DFT results

At the ωB97M-V//r²SCAN+rVV10 level, bis(cyclopentadienyl)ruthenium adsorbed on a full inhibitor layer of acetylacetone (enol) (bound by Hacac + NH2* → C5H7O2* + NH3; 3.4 per nm²), less one molecule per cell, on amorphous Si3N4 with 4.3 NH2 and 4.3 NH per nm² (1.16 nm² cell) (remark: not checked against measurements; one patch of a glass that a learned potential made; the slab has a lower form) shows a ΔE_ads for the molecularly adsorbed state (negative = stable) of -0.81 eV.
According to r²SCAN + Boltzmann transport with a constant mean free path, L12 NbRh3 (r2SCAN-optimized geometry) (remark: not checked against measurements) has a relative resistivity change in a transverse magnetic field (orbital effect, averaged over three axes, B times mean free path of 100 T nm) of 0.31 %, a relative resistivity change in a transverse magnetic field (orbital effect, averaged over three axes, B times mean free path of 1000 T nm) of 20 %, a relative resistivity change from orbital motion in a longitudinal magnetic field, averaged over three axes at Bℓ = 100 T nm of 0.057 % and a relative resistivity change from orbital motion in a longitudinal magnetic field, averaged over three axes at Bℓ = 1000 T nm of 1.2 %.
According to PBEsol (partly with r²SCAN force constants) + T-matrix and Boltzmann transport, Ge(Sb) in zinc-blende GaSb (q = -1, n_def = 1 × 10²⁰ cm⁻³, no scattering by free carriers) (remark: the same calculation in r2SCAN missed its lab check on dopants that give free carriers; the defect's scattering is probably a little low; the host's gap nearly or wholly closes in this functional) has a phonon heat conductivity at a temperature of 200 K of 39.6 W/(m K), a phonon heat conductivity at a temperature of 400 K of 18.4 W/(m K) and a phonon heat conductivity at a temperature of 600 K of 11.2 W/(m K).
According to r²SCAN with HSE06 band edges, Pd(i) in bixbyite In2O3 (atoms exchanged with reservoirs of the pure elements) (remark: a lower state may be missing; not checked against measurements) has a formation energy (E_F = E_g/2) of 1.94 eV and an equilibrium charge state for a mid-gap Fermi level of 2 e.
At the HSE06 level, the V(B)-H(i) complex in h-BN (at the measured lattice, charge 0, spin 1, about C2v symmetry, nucleus: N with 3 B at 1.44 to 1.45 Å, 2.36 Å from the atom with the most spin, mean of 2 alike, the lower in isotropic coupling's size of 2 such) shows a local p-channel spin population (PAW-sphere projection) of 0.036 electrons.
According to r2SCAN, tetragonal (P42/nmc) ZrO2 with Gd on 6.25% of the cation sites and F on 3.12% of the anion sites (stress-free, one quasi-random Zr30Gd2O62F2 cell) (remark: not checked against measurements) has an ε_∞ (mean) of 4.95.
According to LAK ΔSCF on r²SCAN geometries, an O atom (of a hydroxyl; neighbours Ga at 1.92 Å (which has 5 O), Zn at 2.00 Å (4 O); H at 0.995 Å; 1.0 Å from the defect) at interstitial H (charge +1; as a hydroxyl; nearest metals Ga at 2.3 Å, Zn at 2.5 Å, Zn at 2.9 Å, In at 3.0 Å and In at 3.1 Å) in amorphous In-Ga-Zn-O (In:Ga:Zn = 2:2:1) (remark: a learned potential made the glass; without the cell's charged background, about 0.2 eV higher per unit of positive charge) has an O 1s core-level shift (CLS) from the mean O binding energy in the pristine film of 1.60 eV.
According to PBEsol, magnesium impurity at the CSL Σ5 (210)[001] symmetric tilt boundary in fcc copper (areal solute density 1/0.86 nm⁻²) (remark: the same calculation in r2SCAN missed its lab check) has a ΔE_seg for the most stable segregation site, bulk Cu substitutional reference (negative = attractive) of -0.60 eV.
According to HSE06-D3//r²SCAN+rVV10, HfCl4 on H-terminated Ge(111), all top-layer Ge dangling bonds capped by H (adsorbed as the whole molecule, 0.80 per square nanometre) (remark: not checked against measurements) has an adsorption energy, defined as E(adsorbate/surface) − E(surface) − E(free adsorbate) of -0.65 eV.
At the r2SCAN level, an O atom (bonded to 3 Ga; 3.12 Å from the defect) at an O vacancy (charge +2; the missing O was bonded to 3 Ga; nearest metals Ga at 2.4 Å, Ga at 2.4 Å, Ga at 3.0 Å, Ga at 3.2 Å and Ga at 3.5 Å) in amorphous form of Ga2O3 (remark: not checked against measurements; a learned potential made the glass; includes a lasting rearrangement of the glass; without the cell's charged background, about 0.2 eV higher per unit of positive charge; with the core hole its sign may differ) shows an O 1s BE shift (initial state only) vs. mean O BE of the defect-free film of 0.47 eV and a defect-induced initial-state shift in the O 1s binding energy of the same atom of 0.50 eV.
According to LAK + Boltzmann transport with a constant relaxation time, intermetallic Ca3Au4 (space group No. 148) (r2SCAN-optimized geometry) (remark: the same calculation in r2SCAN missed its lab check on Hall coefficients for a constant mean free path) has a low-field Hall coefficient R_0 for H ∥ a at T = 295 K of -2.28 ×10⁻¹⁰ m³/C, a low-field ordinary R_H (295 K, H ∥ c) of -4.54 ×10⁻¹⁰ m³/C and a 295 K ordinary Hall coeff. (low field, avg. over directions, − for electrons, + for holes) of -3.03 ×10⁻¹⁰ m³/C.
At the r²SCAN + T-matrix and Boltzmann transport level, Co on In's site in ZnInGaO4 (space group R3m) (ordered model, neutral, 1e20 defects/cm³) (remark: this method missed its lab check; the real, disordered material conducts heat much less well) shows a phonon thermal conductivity normal to the c-axis at 300 K of 25.1 W/(m K) and a lattice contribution to the thermal conductivity in the c direction at 300 K of 18.8 W/(m K).
According to r²SCAN+rVV10, H2S on fluorinated wurtzite ZnO(0001) (5.6 bridging F/nm²) (adsorbed as the whole molecule, 0.92 per square nanometre) (remark: the slab has an unscreened polarization field; at best metastable, as a reacted form is lower in r2SCAN+rVV10) has a net charge of the adsorbed species by Bader partitioning of 0.14 e and an E_vac(after adsorption) − E_vac(before adsorption) of -0.32 eV.
At the PBE0-D3(BJ)/SMD//B3LYP-D4 with 12 explicit outer waters level, the aqueous-phase deprotonation reaction [YF(H2O)7]²⁺ → [YF(OH)(H2O)6]⁺ + H⁺ (remark: the same calculation in ωB97M-V/SMD missed its lab check; the method's mean absolute error on like measurements is 2.2 log units) shows a −log K_a at 25 °C of 5.7.
At the transition-state theory on ωB97M-V//r²SCAN+rVV10 level, tetrakis(dimethylamido)hafnium adsorbed on a full inhibitor layer of methanesulfonic acid (bound by MeSO3H + OH* → CH3SO3* + H2O; 3.4 per nm²), less one molecule per cell, on amorphous SiO2 with 4.1 OH per nm² (1.45 nm² cell, gas at 10 Pa) (remark: not checked against measurements; one patch of a glass that a learned potential made; the slab has a lower form; with estimated vibrations) shows a log10 θ_eq of the intact molecule at 250 °C, neglecting reactions of -11.0.
At the r²SCAN + transition-state theory with r²SCAN vibrations level, Al(i) in intermetallic Al5W (space group No. 182) (remark: this method missed its lab check on diffusion in compounds) shows a base-10 logarithm of the point-defect diffusivity (cm²/s) at 300 °C for migration within the basal plane of -4.1.